First-principles data

We ran RPBE//r2SCAN+rVV10 on the reaction N-H* + WF6 → N-WF5* + HF (first ligand exchange) on α-cristobalite SiO2(101) with 4.9 NH2 per nm² (1.63 nm² cell) (remark: not checked against measurements; the surface is metastable, as it has a lower form) and found that its adsorption energy E_ads of the reactant (negative = exothermic) is 0.21 eV, its E(separated products) − E(separated reactants) is 0.71 eV, its energy of reaction ΔEr at the most favourable site studied (reactants and products both separated) is 0.65 eV, its reaction energy ΔEr before product desorption, referenced to the separated reactants is 0.31 eV and its desorption energy E_des of the gaseous product is 0.40 eV.
When the reaction Ga(C2H5)3(g) + H* → Ga(C2H5)2* + C2H6(g) (exchange with a surface group; the molecule's C atom bonds to the surface group's H atom, and the rest of the molecule stays on the surface) at a surface In atom on InN(0001) surface with hydrogen adatoms (0.75 ML H coverage, 1.30 nm² surface cell) is calculated with r2SCAN+rVV10 (remark: not checked against measurements), the E_ads before reaction (negative = bound) is -1.29 eV, the energy of reaction between isolated reactants and isolated products is -1.88 eV, the energy of the adsorbed products relative to the separated reactants, before desorption is -2.06 eV and the E_des of the gaseous product is 0.18 eV.